Simulation summary

Within r2SCAN+rVV10, the band of the symmetric Si-C stretch of CH3 bonded to Si (mixed with the symmetric Si-O stretch of O bonded to two Si; one mode per cell) at the reacting site before the step O-SiMe3* + MoO2Cl2 → O-MoO2Cl* + SiMe3Cl (earlier: SiMe3(NMe2) binds at O-H and loses NMe2 as HNMe2) on low-cristobalite SiO2(101) (single-silanol coverage: 4.9 nm⁻²) (slab model with a cell area of 1.6 nm²) (remark: such values missed their lab check in r2SCAN+rVV10; less sure, as it couples to atoms that were held) is found to have a band position (harmonic approximation) of 600 1/cm and a harmonic wavenumber after deuteration (H → D) of 545 1/cm. The Ag–N complex (Ag(Zn)–N(O)) in zinc(II) oxide (defect charge +2, near-Cs geometry, strictly C1) was studied in HSE06 at r2SCAN's lattice, where its nitrogen–oxygen bond distance in the defect center equals 1.250 Å. AlH2(iPr-amd) adsorbed on Al-terminated NiAl(100) (iPr-amd: N,N'-diisopropylacetamidinate) was studied in rev-vdW-DF2 (remark: some starts fell apart, so it may be short-lived), where its change in zero-point energy upon adsorption equals -0.03 eV, its work function change upon adsorption at one adsorbate per 1.49 nm² equals -0.59 eV and its harmonic ν_max of the adsorbate equals 3063 1/cm. Within transition-state theory on r2SCAN+rVV10, the etch step (*N)2SiF2 + HF(g) → (*N)SiF3 + *NH (HF breaking the Si-N back bond, with a neighbouring group of the surface as the proton's relay; once the site has reacted with 1 HF) on a-Si3N4 with 4.3 NH2/nm² and 4.3 NH/nm² (attack on the 1.73 Å bond of the Si with pre-reaction bonds to F (1.59, 1.60 Å) and N (1.72, 1.73 Å), in a cell of 1.16 nm²) (remark: this method missed its lab check on barriers; its edge-sharing tetrahedra may be unusually reactive; one patch of a glass that a learned potential made; one site of one small amorphous model; the surface is metastable, as it has a lower form) is found to have a log base 10 of the number of barrier crossings per second per open site from the gas at 250 °C and 1 Torr of 0.6, a log base 10 of the number of barrier crossings per second per open site from the gas at 600 °C and 1 Torr of 1.7, a log10(k/s⁻¹) for barrier crossing from the adsorbed state at 25 °C of -4.8, a log10(k/s⁻¹) for barrier crossing from the adsorbed state at 250 °C of 3.0 and a log10(k/s⁻¹) for barrier crossing from the adsorbed state at 600 °C of 7.2. An O atom (bonded to 3 Zr at 2.01 to 2.17 Å; 2.4 Å from the defect's centre; 1.5 Å into the amorphous ZrO2 from the interface) at an O vacancy (charge -1; spin moment 1 μB; 0.1 Å into the amorphous Al2O3 from the interface) in a stack of amorphous ZrO2/amorphous Al2O3 heterostructure was studied in PBEsol ΔSCF on HSE06 geometries (remark: atoms' shifts narrowly missed their lab check; one small model of the interface; the mean of any spin-split line), where its oxygen 1s binding energy minus its average over the interior of the amorphous ZrO2 lacking the defect equals -0.48 eV. Within r²SCAN, an O atom (bonded to 3 In and 1 Ga; 3.24 Å from the defect) at an O vacancy holding one H (charge +1; as H on metal; the missing O was bonded to 1 In and 2 Ga; nearest metals Ga at 1.7 Å, In at 2.2 Å, Ga at 2.4 Å, In at 3.2 Å and Ga at 3.6 Å) in amorphous In-Ga oxide (In:Ga = 1:2) (remark: such values missed their lab check; a learned potential made the glass) is found to have a C_Q (e²qQ/h) of ¹⁷O of 2.85 MHz and an electric field gradient asymmetry parameter of 0.46. A surface Zr atom (bonded to 5 O, and to O of the adsorbate; 1.2 Å below the adsorbate-free surface's top heavy atom; one of 2 alike) beside reacted MoO2Cl2 (split into ClMoO2 (on O and Zr) and Cl (on Zr)) on bare (001) surface of monoclinic ZrO2 (θ = 0.93 nm⁻²) was studied in r2SCAN+rVV10 (remark: the surface is metastable, as it has a lower form; other products may be lower), where its min. Zr-O bond distance equals 1.96 Å, its longest Zr–O bond length equals 2.30 Å and its Zr–O bond length to the adsorbate equals 2.14 Å. the gas-phase protolysis Ta(CH3O)5 + HCl → Ta(CH3O)4Cl + CH3OH was studied in ωB97X-D3(BJ), where its reacting Ta-O bond length in reactant 1 equals 1.92 Å, its MBO(Ta–O) for the reacting bond in the first reactant equals 1.05, its atomic charge of Ta in the first reactant from Hirshfeld population analysis equals 0.87 e, its reacting H-Cl bond distance in reactant 2 equals 1.28 Å and its Mayer's bond order for the reacting hydrogen-chlorine bond in the second-listed reactant equals 0.99. The etch step (*Si)3SiBr + H2O(g) → (*Si)2SiBr(OH) + *SiH (H2O breaking the Si-Si back bond) on slab of Si(111) whose top-layer atoms are each capped with one H (lateral cell size: 1.15 nm²) was studied in RPBE//r2SCAN+rVV10 (remark: not checked against measurements), where its E_ads of the reactant (negative if bound) equals 0.02 eV and its ΔE_rxn from isolated reactants to product equals 0.75 eV. Al(C2H5)3I* → Al(C2H5)3* + I* on Al/Cu-terminated η2-CuAl(001) (axes b < c < a) was studied in RPBE//rev-vdW-DF2 (remark: only an estimate, as no saddle converged), where its forward barrier E_a,fwd, referenced to the adsorbed reactant equals 0.47 eV. a free-standing (001) film of 6 cation layers cut from monoclinic (P21/c) ZrO2 (2×1 cell, bare, doped with 1 Ce for Zr per 54 Å² cell, dopants in the second cation layer) was studied in r2SCAN on r2SCAN+rVV10 geometries (remark: the same calculation in r2SCAN+rVV10 missed its lab check), where its Ce segregation energy relative to the film centre, negative when favourable equals -0.336 eV per Ce. Within transition-state theory with Eckart tunneling on r2SCAN-D4//ωB97X-D3(BJ), the protonolysis reaction Ta(OH)3Br2(g) + H2O(g) → Ta(OH)4Br(g) + HBr(g) (remark: the same calculation in ωB97M-V missed its lab check on rates; overstated, as the saddle lies below the reactants) is found to have a log₁₀ of the second-order rate constant (cm³ molecule⁻¹ s⁻¹) in the infinite-pressure limit at 100 °C of -12.2, a log₁₀ of the second-order rate constant (cm³ molecule⁻¹ s⁻¹) in the infinite-pressure limit at 200 °C of -12.6, a log₁₀ of the second-order rate constant (cm³ molecule⁻¹ s⁻¹) in the infinite-pressure limit at 300 °C of -12.9 and a log₁₀ of the second-order rate constant (cm³ molecule⁻¹ s⁻¹) in the infinite-pressure limit at 400 °C of -13.0. Within RPBE//rev-vdW-DF2, the reaction AlH3(N(CH3)3)* → AlH3* + N(CH3)3* on Al/Rh-terminated RhAl(110) precovered with 15.8 Al per nm² (periodic surface cell of 1.01 square nanometres) (remark: the barrier may be too high, as the path starts above the reactants' lowest state; the surface itself rearranges) is found to have a transition-state energy relative to the gas-phase reactant of 0.09 eV and a TS energy shift, covered minus clean surface, gas-referenced of 1.52 eV. NH4⁺-assisted Ga–O cleavage by aqueous HF2⁻ in the Ga(OH)2(H2O)-OGa(OH)2(H2O) model of Ga2O3 (explicit solvation by 3 extra waters, 1 molar etchant in preassociated form, bond from metal to entering group formed first) was studied in ωB97M-V/SMD//B3LYP-D4 (remark: this method missed its lab check; includes the metal's uptake of water; the metal may hold too few waters; forms with a further bridge, which can be much lower, were left out), where its E_el(TS1, Ga-F formation) − E_el(separated reactants) equals -100.1 kJ/mol, its electronic energy change from the separated reactants to the first intermediate (metal bearing a new group other than water, bond still intact) equals -127.3 kJ/mol and its ΔE_TS2 vs. isolated reactants, Ga-F formation + H transfer equals -93.6 kJ/mol. Within optB88-vdW//rev-vdW-DF2, Si2H6* dissociation into SiH3SiH2* and H* on the Si-terminated (112) surface of tetragonal MoSi2 with 7.3 preadsorbed O atoms per nm² (periodic surface cell of 1.24 square nanometres) (remark: the same calculation in rev-vdW-DF2 missed its lab check on clean surfaces' barriers; the surface itself rearranges; the layer rearranges into a lower form than its reference; counts from the reactant's rearranged layer; may include a further rebuilding of the surface; a lower path may have been missed) is found to have a transition-state energy relative to the separately adsorbed products of 0.80 eV. the aqueous equilibrium [Au(C2H9N2)(OH)]⁺ ⇌ [Au(C2H8N2)(OH)] + H⁺ (ligand, in any protonation state: ethylenediamine) was studied in r2SCAN-D4/SMD//B3LYP-D4 with 12 explicit outer waters (remark: the same calculation in ωB97M-V/SMD missed its lab check; the method's mean absolute error on like measurements is 2.6 log units), where its acidity constant pK_a at 25 °C equals 8.1.